First-principles data

| Crystal | Symmetry | Functional | Result |
|---|---|---|---|
| Sc₂ZrO | Cmmm, No. 65 | DFT (r2SCAN) | C11 215 GPa; C12 35.1 GPa; C13 59.1 GPa; C22 166 GPa; C23 52.1 GPa; C33 158 GPa |
| NaCoF3 | Cmcm | r2SCAN+U | C11 146 GPa; C12 43.6 GPa; C13 35.5 GPa; C22 90.9 GPa; C23 56.0 GPa; C33 145 GPa |
| ErNi₂B₂C | I4/mmm, No. 139 | DFT (r2SCAN) | C11 306 GPa; C12 161 GPa; C13 142 GPa; C33 301 GPa; C44 64.3 GPa; C66 149 GPa |
| CaLa6Mg5 | Cmmm | DFT (r2SCAN) | C44 33.0 GPa; C55 33.8 GPa; C66 7.4 GPa |
| In₄SnS₈ (stannum indium sulfide) | R3m, No. 160 | DFT (r2SCAN) | C11 92.7 GPa; C12 39.9 GPa; C13 33.0 GPa; C33 106 GPa; C44 19.7 GPa; C14 11.2 GPa |
| SrPt₂In₂ | C2/m, No. 12 | DFT (r2SCAN) | C44 34.9 GPa; C55 29.0 GPa; C66 22.7 GPa; C15 -7.3 GPa; C25 -1.7 GPa; C35 -22.2 GPa |
| CaAl₂Si₆O₁₆ | P1, No. 1 | DFT (r2SCAN) | C45 1.6 GPa; C46 -8.3 GPa; C56 -0.3 GPa |
| MgZrRhGa | F-43m, No. 216 | DFT (r2SCAN) | C11 153 GPa; C12 110 GPa; C44 60.7 GPa |
| Tb₇CoI₁₂ | R-3, No. 148 | r2SCAN+rVV10 | C11 45.1 GPa; C12 13.3 GPa; C13 11.0 GPa; C33 37.1 GPa; C44 13.8 GPa; C14 2.9 GPa |
| NaCu₄(AsO₄)₃ | C2/c, No. 15 | DFT (r2SCAN) | C11 149 GPa; C12 73.0 GPa; C13 56.4 GPa; C22 262 GPa; C23 64.6 GPa; C33 100 GPa |
| TaZnAl | Amm2 | DFT (r2SCAN) | C11 296 GPa; C12 94.6 GPa; C13 97.9 GPa; C22 332 GPa; C23 79.4 GPa; C33 344 GPa |
| double perovskite NaBa₂ReO₆ | - | DFT (r2SCAN) | C11 171 GPa; C12 55.3 GPa; C44 50.8 GPa |